Computed values

Task: estimate the r2SCAN result for Y$_{3}$PtAg$_{2}$ (P-3m1).
Answer: occupation n_4d per Y atom 2.1, occupied Y 4d band center relative to the Fermi level -2.23 eV, occupation n_5d per Pt atom 9.0, occupied Pt 5d band center relative to the Fermi level -3.42 eV, occupation n_4d per Ag atom 9.7 and occupied Ag 4d band center relative to the Fermi level -5.34 eV

Task: estimate the r2SCAN result for MgZn$_{2}$Ga$_{2}$ (I4/mmm).
Answer: occupation n_3d per Zn atom 10, occupied Zn 3d band center relative to the Fermi level -7.68 eV, occupation n_4s per Ga atom 1.4, occupied Ga 4s band center relative to the Fermi level -6.89 eV, occupation n_4p per Ga atom 3.3 and occupied Ga 4p band center relative to the Fermi level -3.19 eV

Task: estimate the r2SCAN+rVV10 result for Ta2NbS6 (C2/m).
Answer: occupation n_5d per Ta atom 3.7, occupation n_4d per Nb atom 4.1, occupation n_3p per S atom 4.4 and occupied S 3p band center relative to the Fermi level -3.74 eV

Q: What does r2SCAN give for YCm4N5 (I4/m)?
A: The occupation n_2p per N atom is 4.0 and the occupied N 2p band center relative to the Fermi level is -2.82 eV.

Task: estimate the r2SCAN result for Li$_{2}$Ba$_{2}$UO$_{6}$ (R-3m).
Answer: occupation n_2p per O atom 4.9 and centroid of the occupied O 2p PDOS (E$_{VBM}$ = 0) -1.67 eV

Q: What does r2SCAN give for Ca$_{2}$Ni$_{3}$CuP$_{4}$ (P-4m2)?
A: The occupation n_3d per Ni atom is 8.9, the occupied Ni 3d band center relative to the Fermi level is -2.42 eV, the occupation n_3d per Cu atom is 9.7, the occupied Cu 3d band center relative to the Fermi level is -3.53 eV, the occupation n_3p per P atom is 4.1 and the occupied P 3p band center relative to the Fermi level is -4.22 eV.

Task: estimate the r2SCAN result for La$_{2}$NF (R-3m).
Answer: occupation n_5d per La atom 1.8, occupied La 5d band center relative to the Fermi level -2.32 eV, occupation n_4f per La atom 0.2, occupied La 4f band center relative to the Fermi level -2.37 eV, occupation n_2p per N atom 3.8 and occupied N 2p band center relative to the Fermi level -3.53 eV

Task: estimate the r2SCAN+rVV10 result for C$_{2}$H$_{10}$AlN (P2$_{1}$/c).
Answer: occupation n_2p per N atom 3.7, centroid of the occupied N 2p PDOS (E$_{VBM}$ = 0) -5.02 eV, occupation n_1s per H atom 0.8, centroid of the occupied H 1s PDOS (E$_{VBM}$ = 0) -3.46 eV, occupation n_3p per Al atom 1.6 and centroid of the occupied Al 3p PDOS (E$_{VBM}$ = 0) -1.65 eV

Task: estimate the r2SCAN result for EuAs₂O₆ (#162).
Answer: occupation n_4p per As atom 1.2, occupied As 4p band center relative to the Fermi level -9.35 eV, occupation n_2p per O atom 4.7 and occupied O 2p band center relative to the Fermi level -6.52 eV

Q: What does r2SCAN give for CoRhSn$_{4}$ (I4/mcm)?
A: The occupation n_5p per Sn atom is 2.6 and the occupied Sn 5p band center relative to the Fermi level is -3.97 eV.

Q: What does r2SCAN+rVV10 give for Sr2AuTe (Cmcm)?
A: The occupation n_5d per Au atom is 9.9, the occupied Au 5d band center relative to the Fermi level is -4.67 eV, the occupation n_5s per Te atom is 1.8, the occupied Te 5s band center relative to the Fermi level is -11.72 eV, the occupation n_5p per Te atom is 5.4 and the occupied Te 5p band center relative to the Fermi level is -3.31 eV.

Task: estimate the r2SCAN+rVV10 result for NaAg5Cl12 (P-1).
Answer: occupation n_4d per Ag atom 9.5, centroid of the occupied Ag 4d PDOS (E$_{VBM}$ = 0) -3.53 eV, occupation n_3p per Cl atom 5.4 and centroid of the occupied Cl 3p PDOS (E$_{VBM}$ = 0) -2.41 eV

Task: estimate the r2SCAN result for BaCaSn (Pnma).
Answer: occupation n_5p per Ba atom 6.0, centroid of the occupied Ba 5p PDOS (E$_{VBM}$ = 0) -13.90 eV, occupation n_5s per Sn atom 1.7, centroid of the occupied Sn 5s PDOS (E$_{VBM}$ = 0) -6.28 eV, occupation n_5p per Sn atom 4.5 and centroid of the occupied Sn 5p PDOS (E$_{VBM}$ = 0) -0.84 eV

Task: estimate the r2SCAN+rVV10 result for CsAgHgS2 (Cmme).
Answer: occupation n_5p per Cs atom 6.0, centroid of the occupied Cs 5p PDOS (E$_{VBM}$ = 0) -8.33 eV, occupation n_4d per Ag atom 9.7, centroid of the occupied Ag 4d PDOS (E$_{VBM}$ = 0) -3.57 eV, occupation n_5d per Hg atom 10 and centroid of the occupied Hg 5d PDOS (E$_{VBM}$ = 0) -6.51 eV

Task: estimate the r2SCAN+rVV10 result for C4H12CuN10O8 (P21/c).
Answer: occupation n_3d per Cu atom 9.3, centroid of the occupied Cu 3d PDOS (E$_{VBM}$ = 0) -2.36 eV, occupation n_2p per C atom 2.1, centroid of the occupied C 2p PDOS (E$_{VBM}$ = 0) -5.98 eV, occupation n_2p per O atom 4.4 and centroid of the occupied O 2p PDOS (E$_{VBM}$ = 0) -4.21 eV

Q: What does r2SCAN give for Rb$_{4}$Be$_{3}$O$_{5}$ (C2/c)?
A: The occupation n_4p per Rb atom is 5.9, the centroid of the occupied Rb 4p PDOS (E$_{VBM}$ = 0) is -10.02 eV, the occupation n_2p per O atom is 5.2 and the centroid of the occupied O 2p PDOS (E$_{VBM}$ = 0) is -1.41 eV.

Task: estimate the r2SCAN result for ScNiPb (P-62m).
Answer: occupation n_6p per Pb atom 3.1 and occupied Pb 6p band center relative to the Fermi level -3.22 eV

Q: What does r2SCAN give for Sr$_{4}$RhTaO$_{8}$ (Cmmm)?
A: The occupation n_4d per Rh atom is 7.2, the centroid of the occupied Rh 4d PDOS (E$_{VBM}$ = 0) is -2.47 eV, the occupation n_5d per Ta atom is 2.5, the centroid of the occupied Ta 5d PDOS (E$_{VBM}$ = 0) is -5.25 eV, the occupation n_2p per O atom is 5.1 and the centroid of the occupied O 2p PDOS (E$_{VBM}$ = 0) is -3.45 eV.

Q: What does r2SCAN+rVV10 give for C$_{30}$H$_{34}$O$_{8}$ (C2)?
A: The occupation n_2p per C atom is 2.8, the centroid of the occupied C 2p PDOS (E$_{VBM}$ = 0) is -4.68 eV, the occupation n_1s per H atom is 0.7, the centroid of the occupied H 1s PDOS (E$_{VBM}$ = 0) is -5.04 eV, the occupation n_2p per O atom is 4.5 and the centroid of the occupied O 2p PDOS (E$_{VBM}$ = 0) is -3.63 eV.

Q: What does r2SCAN+rVV10 give for Ca$_{2}$BiSb$_{2}$ (P4/mbm)?
A: The occupation n_6s per Bi atom is 1.9, the occupied Bi 6s band center relative to the Fermi level is -10.70 eV, the occupation n_6p per Bi atom is 3.3, the occupied Bi 6p band center relative to the Fermi level is -2.52 eV, the occupation n_5s per Sb atom is 1.8 and the occupied Sb 5s band center relative to the Fermi level is -8.65 eV.

Task: estimate the r2SCAN result for Ti$_{3}$TaC$_{4}$ (Pm-3m).
Answer: occupation n_3d per Ti atom 2.7, occupation n_5d per Ta atom 3.7, occupation n_2p per C atom 3.4 and occupied C 2p band center relative to the Fermi level -3.77 eV

Q: What does r2SCAN+U give for Cr4Si2O7Cl2 (Pc)?
A: The occupation n_3d per Cr atom is 4.4, the centroid of the occupied Cr 3d PDOS (E$_{VBM}$ = 0) is -1.76 eV, the occupation n_3p per Si atom is 0.9, the centroid of the occupied Si 3p PDOS (E$_{VBM}$ = 0) is -6.96 eV, the occupation n_2p per O atom is 5.1 and the centroid of the occupied O 2p PDOS (E$_{VBM}$ = 0) is -5.48 eV.

Q: What does r2SCAN+rVV10 give for C$_{10}$H$_{13}$CuN$_{3}$O$_{7}$ (P-1)?
A: The occupation n_2p per N atom is 3.6, the centroid of the occupied N 2p PDOS (E$_{VBM}$ = 0) is -5.50 eV, the occupation n_1s per H atom is 0.5, the centroid of the occupied H 1s PDOS (E$_{VBM}$ = 0) is -6.83 eV, the occupation n_3d per Cu atom is 9.3 and the centroid of the occupied Cu 3d PDOS (E$_{VBM}$ = 0) is -1.93 eV.

Q: What does r2SCAN give for Ag3SnP7 (P21/m)?
A: The occupation n_4d per Ag atom is 9.8, the centroid of the occupied Ag 4d PDOS (E$_{VBM}$ = 0) is -4.71 eV, the occupation n_5s per Sn atom is 1.5, the centroid of the occupied Sn 5s PDOS (E$_{VBM}$ = 0) is -7.59 eV, the occupation n_5p per Sn atom is 2.5 and the centroid of the occupied Sn 5p PDOS (E$_{VBM}$ = 0) is -3.86 eV.